First-principles data

Calculations on FrGaHP3O10 (C2) with r²SCAN yield a ΔHf of -2.26 eV/atom.
With r²SCAN, we obtain for YKP₂O₇ (No. 14) a ΔHf of -2.90 eV/atom.
Calculations on LaCoF7 (P21/c) with r2SCAN+U yield a ΔHf of -2.96 eV/atom.
Calculations on Zn₂Ir₂Ba (No. 139) with r²SCAN yield a ΔHf of -0.26 eV/atom.
Calculations on CoTl₂Na₂F₆ (No. 12) with r2SCAN+U yield a ΔHf of -2.38 eV/atom.
Calculations on NiLa₃Si₃ (No. 44) with r²SCAN yield a ΔHf of -0.77 eV/atom.
Calculations on Zr₂UK₂S₆ (No. 12) with r2SCAN+rVV10 yield a ΔHf of -1.81 eV/atom.
With r2SCAN+rVV10, we obtain for AgSrBaSb (No. 216) a ΔHf of -0.82 eV/atom.
With r2SCAN+rVV10, we obtain for K₂Se₃ (No. 36) a ΔHf of -0.96 eV/atom.
With r²SCAN, we obtain for Ni₂LaBaAs₂ (No. 164) a ΔHf of -1.01 eV/atom.
With r²SCAN, we obtain for IrNiZrHf (No. 216) a ΔHf of -0.68 eV/atom.
Calculations on IrPb₂NaO₆ (No. 146) with r²SCAN yield a ΔHf of -1.16 eV/atom.